[HISS+SOC] Zr4NbPd3, (110) surface slab, with a thickness of about 7 Å: average DOS within approximately ±0.2 eV of the Fermi level = 0.914 states/eV per atom
[DFT-HSE06] (0 0 1) PdAu2Zn6 surface (space group C2/m), 7.8 Å slab: average DOS within approximately ±0.2 eV of the Fermi level = 0.249 states/eV per atom
[MS0] CuIn, (10-10) surface slab, with a thickness of about 11 Å: average DOS within approximately ±0.2 eV of the Fermi level = 0.414 states/eV per atom
[DFT-PBEsol] Ti3TaW4 (space group Cmm2), (100) surface, 4.7 Å film: average DOS within approximately ±0.2 eV of the Fermi level = 1.185 states/eV per atom
[r2SCAN+rVV10] CrIr2Rh (space group I-4m2): average DOS within approximately ±0.2 eV of the Fermi level = 0.879 states/eV per atom, average Fermi velocity = 4.509 10⁵ m/s, spin polarisation in the vicinity of the Fermi level = 21.17 %, largest local spin magnetic moment μ_spin = 2.307 μ_B
[r2SCAN+D3(BJ)-ATM] (1 0 0) TiVAl2 surface (space group I4/mmm), 11.6 Å slab: average DOS within approximately ±0.2 eV of the Fermi level = 0.640 states/eV per atom
[BEEF-vdW] Fe5As (space group Cmmm), (010) surface, 5.9 Å film: average DOS within approximately ±0.2 eV of the Fermi level = 1.127 states/eV per atom, spin polarisation in the vicinity of the Fermi level = -40.62 %, largest local spin magnetic moment μ_spin = 2.658 μ_B
[DFT-r2SCAN] (0 0 1) CrPd3Au surface (space group C2/c), 9.0 Å slab (remark: not the ground state): average DOS within approximately ±0.2 eV of the Fermi level = 0.924 states/eV per atom, spin polarisation in the vicinity of the Fermi level = 62.57 %, largest local spin magnetic moment μ_spin = 3.790 μ_B
[DFT-r2SCAN] (1 0 1) Y3Ag2In surface (space group P4/mmm), 6.8 Å slab: average DOS within approximately ±0.2 eV of the Fermi level = 0.709 states/eV per atom
[DFT-HSE06] (1 1 0) PdCuAl2 surface (space group Fm-3m), 12.7 Å slab: average DOS within approximately ±0.2 eV of the Fermi level = 0.249 states/eV per atom
[DFT-HSE06] (1 1 0) VPd2Cu surface (space group P4/mmm), 7.7 Å slab: average DOS within approximately ±0.2 eV of the Fermi level = 0.474 states/eV per atom
[DFT (LDA)] NbSn2S6 (space group C2/m), sheet, 2 layers: average DOS within approximately ±0.2 eV of the Fermi level = 0.220 states/eV per atom
[HISS] NiAl4 (space group I4/mmm), (110) surface, 3.9 Å film: average DOS within approximately ±0.2 eV of the Fermi level = 0.451 states/eV per atom
[DFT-PBEsol] (1 1 0) Pt5In2 surface (space group Cccm), 11.9 Å slab: average DOS within approximately ±0.2 eV of the Fermi level = 0.561 states/eV per atom
[OFR2] Hf2PSe2 (space group R-3m): average DOS within approximately ±0.2 eV of the Fermi level = 0.296 states/eV per atom
[DFT (LDA)] (1 1 0) TiVMoCo surface (space group F-43m), 8.4 Å slab: average DOS within approximately ±0.2 eV of the Fermi level = 0.953 states/eV per atom